Computed values

Task: estimate the ωB97M-V//r2SCAN+rVV10 result for the reaction Mg* + 2 Cl* + 2 PMe3(g) → Mg vacancy + MgCl2(PMe3)2(g) at a top Mg atom (originally bonded to 5 Cl) on (10-14)-oriented MgCl2 surface (surface unit cell of 1.56 nm²) (remark: not checked against measurements).
Answer: overall reaction energy per atom removed 1.38 eV

Q: What does harmonic transition-state theory on r2SCAN+rVV10//rev-vdW-DF2 give for the reaction Ta(CH3NCH2)(N(CH3)2)4* → Ta(N(CH3)2)4* + CH3NCH2* on Si-terminated TaSi2(10-12) (remark: the same calculation in rev-vdW-DF2 missed its lab check on barriers; an earlier saddle may be higher)?
A: The log10 of the forward rate constant in s⁻¹ (200 °C) is 1.2, the log10 of the forward rate constant in s⁻¹ (300 °C) is 3.2, the log10 of the forward rate constant in s⁻¹ (400 °C) is 4.6 and the log10 of the backward rate constant in s⁻¹ (300 °C, per site at unit coverages) is -8.7.

Q: What does DFT (r2SCAN) give for substitutional Y on the Ir site at the (111) intrinsic stacking fault in Ir (iridium) (space group Fm-3m)?
A: The Bader charge of Y (on the site nearest the fault plane) is 1.62 e, the distance from Y to its nearest atom (on the site nearest the fault plane) is 2.78 Å, the Bader charge of Y (far from the fault) is 1.62 e, the distance from Y to its nearest atom (far from the fault) is 2.77 Å and the relaxation volume (far from the fault) is 8.1 Å³.

Task: estimate the HSE06-D3(BJ)//r2SCAN+rVV10 result for the reaction [C5H13O2Si]* + Mo(CO)6 → [C5H13O2Si]Mo(CO)5* + CO at a full inhibitor layer of trimethoxy(propyl)silane (bound by Si(nPr)(OMe)3 + H* → SiC5H13O2* + CH4O; 2.8 per nm²), less one molecule per cell, on amorphous SiO2 surface bearing 4.1 OH groups per nm² (1.45 nm² surface unit cell) (remark: not checked against measurements; one patch of a glass that a learned potential made; the slab has a lower form).
Answer: transition-state energy (relative to the separated reactants) 0.94 eV, activation barrier (from the adsorbed state) 1.69 eV, reaction energy (from the separated reactants to the adsorbed products) 0.47 eV and reaction energy (from the separated reactants to the separated products) 0.60 eV

Task: estimate the transition-state theory with Eckart tunneling on PBE0-D3(BJ)//ωB97X-D3(BJ) result for the bimolecular gas-phase abstraction step H + NbF5 → NbF4 + HF (remark: not checked against measurements).
Answer: log10 of the rate constant in cm³ molecule⁻¹ s⁻¹ (100 °C, high-pressure limit) -18.1, log10 of the rate constant in cm³ molecule⁻¹ s⁻¹ (200 °C, high-pressure limit) -16.5, log10 of the rate constant in cm³ molecule⁻¹ s⁻¹ (300 °C, high-pressure limit) -15.4 and log10 of the rate constant in cm³ molecule⁻¹ s⁻¹ (400 °C, high-pressure limit) -14.7

Q: What does RPBE ΔSCF on r2SCAN+rVV10 geometries give for a surface Ru atom (bonded to 6 Al and 4 Ru, and to O and C of the adsorbate; 0.1 Å above the adsorbate-free surface's top heavy atom; one of 2 alike) beside reacted Cr(CO)6 (split into C5CrO5 (on Al and Ru) and CO (on Al and Ru)) on clean RuAl(110) slab (areal coverage of 1.00 per square nanometer) (remark: its lab check passed, but had no case like this; other products may be lower)?
A: The core-level Ru 3d5/2 binding-energy shift (relative to the substrate's own line) is 0.21 eV.

Q: What does optB88-vdW//r2SCAN+rVV10 give for the reaction Hf(NMe2)4 → Hf(NMe2)3* + NMe2* (Hf(NMe2)4 = tetrakis(dimethylamido)hafnium) at a full inhibitor layer of acetylacetone (enol) (bound by Hacac → C5H7O2* + ½ H2; 3.3 per nm²), less one molecule per cell, on clean Mo(110) (1.54 nm² surface unit cell) (remark: not checked against measurements)?
A: The reaction energy (from the separated reactants to the adsorbed products) is -0.92 eV.

Task: estimate the r2SCAN + Boltzmann transport result for NiAs-type IrSn (space group P63/mmc) (remark: this method missed its lab check).
Answer: electron mean free path at 295 K, as ρλ over the phonon-limited resistivity (along a) 12.7 nm, electron mean free path at 295 K, as ρλ over the phonon-limited resistivity (along c) 8.51 nm, current-weighted electron mean free path at 295 K (along a) 13.4 nm and current-weighted electron mean free path at 295 K (along c) 10.6 nm

Task: estimate the rev-vdW-DF2 result for SiH4* dissociation to SiH3* + H* on the CoSi(100) surface exposing both Co and Si (remark: the saddle has no imaginary mode on a rigid slab; it probably has a faster way to split; the saddle is mainly another motion than the bond's breaking).
Answer: Si-H distance in the transition state (breaking bond) 1.93 Å, net Bader charge on the adsorbate in the transition state -0.07 e and zero-point correction to the forward barrier -0.03 eV

Task: estimate the ωB97M-V//ωB97X-D3(BJ) result for the gas-phase ion-pair formation e⁻ + GaH3(NMe3) → GaH2(NMe3)⁺ + H⁻ + e⁻ (remark: not checked against measurements).
Answer: thermochemical threshold energy at 0 K 8.09 eV

Task: estimate the rev-vdW-DF2 result for a 2-atom Pt cluster on bare monoclinic HfO2(-111) (lowest form found, unreacted with the surface) (remark: the same calculation in r2SCAN+rVV10 missed its lab check; a lower structure may have been missed).
Answer: energy per atom relative to the bulk metal 2.30 eV

Q: What does DFT-PBEsol give for polar orthorhombic (Pca21) HfO2 with Dy on 18.8% of the cation sites and compensating vacancies on 4.69% of the O sites (stress-free, one quasi-random Hf26Dy6O61 cell) (remark: the polar phase is strongly distorted)?
A: The mean static permittivity (at fixed strain) is 26.9, the static permittivity along the long axis a (at fixed strain) is 22.3, the static permittivity along b (at fixed strain) is 25.6 and the static permittivity along the polar axis c (at fixed strain) is 32.8.

Task: estimate the r2SCAN-D4//ωB97X-D3(BJ) result for the gas-phase dissociative electron attachment e⁻ + Mo(CO)5(PMe3) → Mo(CO)5⁻ + PMe3 (remark: not checked against measurements).
Answer: thermochemical threshold energy at 0 K -0.16 eV

Task: estimate the r2SCAN ΔSCF on r2SCAN+rVV10 geometries result for a surface Al atom (bonded to F and 3 O; 1.6 Å below the adsorbate-free surface's top heavy atom) beside intact adsorbed NH3 on amorphous Al2O3 surface with F at an areal density of 7.2 atoms/nm² (areal coverage of 0.90 per square nanometer) (remark: its lab check passed, but had no case like this; one small patch, and a learned potential made the glass; the surface is metastable, as it has a lower form; a bond of the surface opens).
Answer: core-level Al 2p3/2 binding-energy shift (relative to the substrate's own line) -0.10 eV, initial-state part of the Al 2p3/2 shift (relative to the substrate's own line) -0.56 eV and final-state (screening) part of the Al 2p3/2 shift (relative to the substrate's own line) 0.46 eV

Q: What does r2SCAN+rVV10 give for adsorbed Si2Cl6 on Si(111):CH3 with every surface Si site bearing one CH3 (0.87 intact molecules per nm²)?
A: The shortest nonbonded distance from adsorbate Cl to surface H is 2.93 Å, the largest change in Si-Si bond length on adsorption is 0.030 Å and the largest change in Si-Cl bond length on adsorption is 0.002 Å.

Task: estimate the rev-vdW-DF2 result for the Al(C2H5)3I adsorbate on the Al/Sc-terminated Al3Sc(111) facet.
Answer: shortest bond from adsorbate C to surface Sc 2.73 Å, shortest bond from adsorbate I to surface Sc 2.97 Å, shortest bond from adsorbate I to surface Al 3.09 Å, longest Al-C bond length within the adsorbate 2.02 Å, C-C bond length within the adsorbate 1.54 Å and Al-I bond length within the adsorbate 3.04 Å